{"formula": "bare Mo(110) against amorphous Si3N4 having 4.3 NH2 and 4.3 NH sites per nm²", "case": "initial uptake of MoCl5 after the inhibitor benzaldehyde (100 Pa; a full layer wherever it stays), precursor pressure of 10 Pa", "xc": "transition-state theory on r2SCAN+rVV10 (no better than guessing on published processes)", "remark": "this method missed its lab check on sticking probabilities; first steps on ideal surfaces, not a film's selectivity; one patch of a glass that a learned potential made; the slab has a lower form; this approach missed its lab check on selectivity; uptake on Mo(110) may be too high; uptake on Si3N4 may be too high", "base-10 logarithm of the uptake rate on Mo(110) relative to Si3N4 at 250 °C": 0.0, "base-10 logarithm of the uptake rate on Mo(110) relative to Si3N4 at 400 °C": 0.1, "base-10 logarithm of the uptake rate on Mo(110) relative to Si3N4 at 550 °C": 0.5}